First-principles data

[transition-state theory on ωB97M(2)//PBE0-D3(BJ)] gas-phase reaction Si(NiPr2)(OMe)3 → SiH(OMe)3 + iPrN=CMe2 (remark: not checked against measurements): log10 of the high-pressure rate constant in s⁻¹ (200 °C) = -19.7, log10 of the high-pressure rate constant in s⁻¹ (300 °C) = -14.0, log10 of the high-pressure rate constant in s⁻¹ (400 °C) = -10.0
[PBEsol] Pt in Fm-3m, S adatom on the (111) surface, 13.6 Å terraces separated by type-A steps on unreconstructed (557), with one step-bound S for every 8.3 Å of step, each attached to 2 edge Pt (remark: not checked against measurements; on a coarse k-mesh; may be a saddle): energy above its best site at the step = 0.41 eV
[r2SCAN] a-InGaZnO4 at a low density of 4.75 g/cm³, In atom (neighbours O at 2.12, 2.13, 2.18 and 2.32 Å; nearest metal Ga at 2.97 Å; 1.69 Å from the defect) with the most spin in its sphere at an O vacancy holding one H (charge 0; as H on metal; the missing O was bonded to 1 In, 1 Ga and 1 Zn; nearest metals In at 1.7 Å, Zn at 2.2 Å, Zn at 3.2 Å, In at 3.4 Å and Ga at 3.4 Å) (remark: a learned potential made the glass; this form is never the stable one in HSE06): net s spin on the atom (in its PAW sphere) = 0.176 electrons, net p spin on the atom (in its PAW sphere) = 0.097 electrons, net d spin on the atom (in its PAW sphere) = -0.001 electrons
[rev-vdW-DF2] NH2* adlayer on Ni–Si-terminated NiSi(010) (cell axes b < a < c), simulation cell of 1.16 nm² in the surface plane (remark: not checked against measurements; the surface itself rearranges): mean formation energy per adsorbate (12.1 per nm², against NH3(g) and H2(g)) = -0.40 eV
[optB88-vdW//r²SCAN+rVV10] methylated amorphous SiO2 (a model of SiOCH), with 2.8 Si-CH3 and 1.4 OH per nm², reaction OH* + Hacac → acac* + H2O (Hacac = acetylacetone (enol)), 1.45 nm² cell (remark: not checked against measurements; one patch of a glass that a learned potential made; the slab may have a lower form): reaction energy (from the separated reactants to the adsorbed products) = 0.06 eV, reaction energy (from the separated reactants to the separated products) = 0.10 eV, desorption energy of the gaseous product = 0.04 eV
[HISS] O interstitial in amorphous Ga-Zn-O (Ga:Zn = 1:5), at a site where it rests at charge 0 as a peroxide ion, with O bonded to Ga at 1.93 Å, Zn at 2.03 Å, Zn at 2.18 Å, and O bonded to Zn at 2.07 Å, Ga at 2.25 Å, Fermi level at the conduction band minimum, against ½O2 (remark: a learned potential made the glass; not checked against measurements, and a related check on crystals missed; one site in one model): formation energy (charge 0) = 1.05 eV, formation energy (charge -2) = -2.15 eV
[one-shot HSE06 on r²SCAN+rVV10 orbitals and geometries] a free-standing (111) film of 8 cation layers cut from monoclinic (P21/c) ZrO2, in-plane lattice relaxed, with areas as cut, bare (remark: not checked against measurements; the k-mesh can miss a band edge): ionisation energy (mean of both faces) = 7.90 eV, electron affinity (mean of both faces) = 2.60 eV, theoretical band gap (counting any surface states) = 5.31 eV
[ωB97M-V//ωB97X-D3(BJ)] the gas-phase ion-pair formation e⁻ + GeCl3I → GeCl2I⁺ + Cl⁻ + e⁻ (remark: not checked against measurements): thermochemical threshold energy at 0 K = 8.23 eV
[transition-state theory on r²SCAN+rVV10] bare (110) face of molybdenum, MoO2Cl2 adsorbed on a full inhibitor layer of pyrrole (bound by pyrrole → C4H4N* + ½ H2; 4.6 per nm²), less one molecule per cell,, lateral cell area: 1.54 nm² (remark: not checked against measurements; the inhibitors move aside, over an unknown barrier; with estimated vibrations): Arrhenius activation energy of molecular desorption (400 °C) = 4.41 eV, log10 of the prefactor of molecular desorption in s⁻¹ (400 °C) = 18.2, log10 of the rate constant of molecular desorption in s⁻¹ (250 °C) = -24.3, log10 of the rate constant of molecular desorption in s⁻¹ (400 °C) = -14.8, log10 of the rate constant of molecular desorption in s⁻¹ (550 °C) = -8.8
[HSE06] monoclinic Ga2O3, Tc on the Ga site, Ga site in a shell of 4 O, mean radius 1.84 Å, charge states +3 and +2 with net moments of 1 μB and 2 μB respectively, the +2 state being metastable (remark: such values missed their lab check): emission width at 0 K (electron capture at charge +3) = 0.56 eV
[r²SCAN on HSE06 geometries] wurtzite GaN in P6_3mc, Ga vacancy paired with the F interstitial, charge -1, spin 1/2, about C1 symmetry, nucleus: Ga with 4 N at 1.92 to 1.96 Å, 1.92 Å from the atom with the most spin (remark: the isotropic part lacks core polarization; in a test radical the isotropic part was over 25% off the all-electron value): isotropic ⁶⁹Ga hyperfine coupling a = -103 MHz, axial ⁶⁹Ga hyperfine coupling b (A∥ = a + 2b) = 1.33 MHz
[transition-state theory with Eckart tunneling on ωB97M-V//ωB97X-D3(BJ)] oxidative addition reaction Mo(CO)5 + H2O → MoH(OH)(CO)5 in the gas phase (remark: this method missed its lab check on rates; may be far slower at low pressure): log10 of the rate constant in cm³ molecule⁻¹ s⁻¹ (100 °C, high-pressure limit) = -27.1, log10 of the rate constant in cm³ molecule⁻¹ s⁻¹ (200 °C, high-pressure limit) = -24.1, log10 of the rate constant in cm³ molecule⁻¹ s⁻¹ (300 °C, high-pressure limit) = -22.1, log10 of the rate constant in cm³ molecule⁻¹ s⁻¹ (400 °C, high-pressure limit) = -20.6
[RPBE + transition-state theory with r²SCAN vibrations] HfSi in Pnma, interstitial Hf (remark: the same calculation in r2SCAN missed its lab check on diffusion in compounds; its lowest form is Hf on Si's site plus Si interstitial; a lower path may exist): log10 of the defect's own diffusion coefficient in cm²/s at 300 °C (along b) = -18.9
[DD-RSH-CAM] α-O2Te, As on the Te site (remark: the host's gap may be too wide; this method missed its lab check): transition level above valence band (+1/-1) = 1.91 eV, transition level below conduction band (+1/-1) = 3.02 eV
[PBEsol on r²SCAN+rVV10 geometries] Pca2_1 HfO2 (111) slab in vacuum (2 cation layers), polarization along c, 1 OH⁻ adsorbed on the positive surface and 1 H⁺ on the negative surface per 45 Å² cell (remark: not checked against measurements): surface energy (mean of both faces, relative to the crystal and free H2O at 0 K) = 0.99 J/m², energy relative to the bulk monoclinic (P21/c) phase and free H2O at 0 K = 757.6 meV per cation, energy of the crystal that it was cut from relative to the bulk monoclinic (P21/c) phase = 60.0 meV per cation, energy change from the bare film (per pair of charges put on the faces, taking up H2O, negative if favorable) = -1.617 eV
[LAK on r²SCAN geometries] amorphous In-Ga-Zn-O (In:Ga:Zn = 2:1:1), O atom (bonded to 2 In and 2 Zn at 1.94 to 2.25 Å), quenched, defect-free, sample ID 2 (remark: such values missed their lab check; a learned potential made the glass): quadrupole coupling C_Q of ¹⁷O = -0.99 MHz
[detailed balance with unit sticking on optB88-vdW//rev-vdW-DF2] CoF2 on Co/Si-terminated CoSi(100) (remark: the same calculation in rev-vdW-DF2 missed its lab check on binding energies; some starts fell apart, so it may be short-lived): log10 of the desorption rate constant in s⁻¹ (200 °C) = -14.7, log10 of the desorption rate constant in s⁻¹ (300 °C) = -9.1, log10 of the desorption rate constant in s⁻¹ (400 °C) = -5.2
[rev-vdW-DF2] one Na atom on a substrate-free 1H-TaS2 single layer with an isolated S vacancy in the upper atomic plane of S (remark: the same calculation in r2SCAN+rVV10 missed its lab check): energy relative to the free atom (at the transition state for passing through) = 2.18 eV, energy relative to bulk Na (at the transition state for passing through) = 3.20 eV, energy relative to an adatom on the pristine sheet (at the transition state for passing through) = 5.20 eV
[DD-r²SCAN] 4H-CSi, Ga on the Si site, Si(h) site, total magnetization 1 μ_B (q = 0) and 0 μ_B (q = -1): transition level above valence band (0/-1) = 0.35 eV, transition level below conduction band (0/-1) = 3.15 eV [measured: CSi (4H, P63mc): defect level above the valence band = 290 meV (for Ga, acceptor, Hall effect), defect level above the valence band = 267 meV, or 0.267 eV (single crystal, for Ga, acceptor, cubic and hexagonal sites alike, photoluminescence)]
[r²SCAN+rVV10] β-Si3N4(0001) with 6.0 NH2 and 6.0 NH per nm², reaction Hf-N-H* + AlMe3 → Hf-N-AlMe2* + CH4 (next cycle's ligand exchange; following N-H* + HfCl4 → N-HfCl3* + HCl and then N-HfCl3* + NH3 → N-HfCl2(NH2)* + HCl and then N-HfCl2(NH2)* + NH3 → N-HfCl(NH2)2* + HCl and then N-HfCl(NH2)2* + NH3 → N-Hf(NH2)3* + HCl; the grafted Hf is bonded to one N and two NH2 of the surface), 1.50 nm² cell (remark: not checked against measurements): adsorption energy before reaction (negative if bound) = -1.94 eV, reaction energy (from the separated reactants to the separated products) = -2.34 eV, reaction energy (from the separated reactants to the separated products, at the best site found) = -2.49 eV, reaction energy (from the separated reactants to the adsorbed products, before desorption) = -2.49 eV, desorption energy of the gaseous product = 0.15 eV
[r2SCAN] B-doped SiGe (F-43m, 3.7×10²⁰ cm⁻³, 1.56% of Ge sites substituted), ordered alloy, neutral dopants in a periodic supercell, undoped r2SCAN lattice parameters (remark: not checked against measurements): change from spin-orbit coupling in the Fermi level's depth in the band (undoped host with as many holes in rigid bands) = 0.053 eV
[RPBE on r²SCAN+rVV10 geometries] single Sb atom on freestanding h-BN monolayer with a 21.8° tilt grain boundary of pentagon-heptagon (5-7) pairs containing N-N bonds (remark: the same calculation in r2SCAN+rVV10 missed its lab check): binding energy (at its deepest site, against the free atom, positive if bound) = 0.77 eV, energy relative to the free atom (at the transition state for passing through) = 2.94 eV, energy relative to an adatom on the pristine sheet (at its deepest site) = -0.89 eV, energy relative to an adatom on the pristine sheet (at the transition state for passing through) = 2.83 eV
[B2GP-PLYP-D3(BJ)//ωB97X-D3(BJ)] gas-phase ion-pair process e⁻ + C3H8 → C2H5⁺ + CH3⁻ + e⁻, parent molecule: propane (remark: not checked against measurements): thermochemical threshold energy at 0 K = 11.79 eV
[ωB97X-D3(BJ)] gaseous TaCl4(OCH2CF3)⁺, doublet, rearranged, cation of: tetrachloro(2,2,2-trifluoroethoxo)tantalum: Hirshfeld charge on the Ta atom = 0.67 e, least positive Hirshfeld charge on one Cl atom = -0.03 e, most positive Hirshfeld charge on one Cl atom = 0.10 e, Hirshfeld spin population on the Ta atom = 0.01, lowest Hirshfeld spin population on one Cl atom = 0.00, highest Hirshfeld spin population on one Cl atom = 0.51